First-principles data

r2SCAN+DMFT at 600 K with no U on the anions gives tetragonal Sr₃RuO₅ (space group P4/mbm) (double counting: following, bands: r2scan, kelvin: 600, wavelength: 633) a band gap in the paramagnetic state (DMFT optics) of 0.0 eV, a reflectivity at 633 nm (DMFT) of 13 %, an α_DMFT(λ = 633 nm) of 4.9 per μm, a DMFT optical spectral weight below 0.5 eV relative to band theory of 75 %, an α_sol (flat metal surface, DMFT) of 75 % and a light transmittance τ_v (10 nm film, DMFT) of 81 %.
r2SCAN meta-GGA gives rhombohedral Cu₄Cd₂Zn (space group R3̄) a mean linear thermal expansion coefficient at 300 K within the full quasi-harmonic approximation (r2SCAN) of 23.4 10⁻⁶/K and a percentage of the positive CTE contribution offset by negative-Grüneisen modes at 300 K (r2SCAN) of 0.00 %.
r2SCAN+U gives tetragonal Ta₉VO₂₅ (space group I4̄) (remark: without LO-TO splitting) a maximum zone-center phonon frequency (no LO-TO splitting) of 1030 cm^-1.
strained cells' stresses (r2SCAN) predicts that monoclinic Y₅ScN₆ (space group C2/m) has a longitudinal modulus M passed to AMSET of 349 GPa.
r2SCAN+rVV10 gives monoclinic Rb₃Ag₂GaS₄ (space group P2₁/c) a calculated density of 3.77 g cm⁻³, an energy relative to the most stable decomposition products of 30 meV/atom and a cohesive energy per atom of 3.37 eV/atom.
r2SCAN meta-GGA predicts that Ti3W2O12 (space group Pbcn) has a calculated density of 4.18 g cm⁻³, an energy relative to the most stable decomposition products of 106 meV/atom and a cohesive energy per atom of 6.51 eV/atom.
r2SCAN+U gives monoclinic Sr₂OsMoO₆ (space group P2₁/c) a magnetic moment per atom of 0.0 Bohr magnetons per atom.
r2SCAN meta-GGA gives tetragonal Li₃MgNiO₂F₃ (space group P4/nmm) a magnetic moment per atom of 0.0 Bohr magnetons per atom.
r2SCAN+rVV10 predicts that the (101) facet of orthorhombic InGa₃S₄ (space group Pnma) has a surface energy of 0.5 J/m2.
In the lab, BiAlO3 (R3c) shows a density of 8.201 g/cm³ (perovskite, from unit-cell volume). r2SCANh predicts that rhombohedral perovskite BiAlO₃ has a calculated E_g (direct) of 4.21 eV, a calculated band gap with SOC of 3.78 eV, a calculated density of 8.53 g cm⁻³ and an energy relative to the most stable decomposition products of 59 meV/atom.
r2SCAN meta-GGA gives monoclinic Mg₂SnGeN₄ (space group Pc) a modulus of rigidity (G) of 78 GPa and a Young's modulus E of 198 GPa.
r2SCAN meta-GGA gives Cs4Na4Sb (space group I4/m) a calculated density of 2.10 g cm⁻³, an energy relative to the most stable decomposition products of 140 meV/atom, a cohesive energy per atom of 1.18 eV/atom and a total density of states (TDOS) at E_F of 0.32 per eV per atom.